Simulation summary

Q: What does PBEsol give for MoRhNi2 (space group P4/mmm)?
A: The frequency of the lowest Γ-point optical mode (negative values denote imaginary frequencies) is 145.7 1/cm.

Q: What does HSE06 give for tetragonal BaMn2Pb2 (space group I4/mmm) (at the lattice parameters of BaMn2Sn2)?
A: The magnetization M is 0.00 μB/atom.

Task: estimate the vdW-DF2 result for cubic TiTcPdAl (space group F-43m).
Answer: C44 78.74 GPa, Poisson's ratio (Voigt–Reuss–Hill average) 0.289, isotropic aggregate V_P 5.998 km/s, polycrystalline transverse sound velocity 3.266 km/s and θ_D from elastic constants 432.6 K

Q: What does PBEsol give for orthorhombic SrIr2B2 (space group Fddd) (under biaxial strain of +3% in the (001) plane)?
A: The electronic density of states near the Fermi level (within about 0.2 eV) is 0.214 states/eV per atom, the strain energy E_s is 20.48 meV/atom and the avg. in-plane stress (+ = tension) is 6.997 GPa.